optB88-vdW run on TaVIr2O8 in Immm, -1% equibiaxial strain in (001) finished: calculated band gap Eg = 0.0 eV
HSE06 run on Cd6Te5Se in Cm finished: calculated band gap Eg = 1.3 eV
PBEsol run on In2Al4N3P3 in Cm finished: calculated band gap Eg = 0.2 eV
PBEsol run on CsBr in P63/mmc, lattice fixed to that of CsI finished: calculated band gap Eg = 3.9 eV; vs expt.: unstrained CsBr (CsCl type, Pm-3m): band gap = 7.3 eV (mostly low-temperature values)
HSE06 run on CuMoO4-III, -4.5% equibiaxial strain in (010) (remark: not the ground state) finished: calculated band gap Eg = 2.8 eV
r2SCAN run on Ni2AuCu3 in P4/mmm finished: calculated band gap Eg = 0.0 eV
LDA run on In4Al2PSb5 in P3m1, -3% equibiaxial strain in (0001) finished: calculated band gap Eg = 0.0 eV
r2SCAN+SOC run on SnGe2 in P-3m1 finished: calculated band gap Eg = 0.0 eV
sX-LDA run on WMo2Cr in F-43m, -2.25% equibiaxial strain in (001) finished: calculated band gap Eg = 0.0 eV
HSE12s run on ordered Ta0.5Nb0.5P in Pmm2, -1.5% equibiaxial strain in (010) finished: calculated band gap Eg = 0.0 eV
PBE0 run on InGaO3 in R3c, +1.5% biaxial strain in the (0001) plane, other dimensions held finished: calculated band gap Eg = 3.8 eV; vs expt.: unstrained InGaO3 (β-Ga2O3 type, C2/m): band gap = 3.3 eV (approximate)
N12 run on HfCuGaAl in Pmmm finished: calculated band gap Eg = 0.0 eV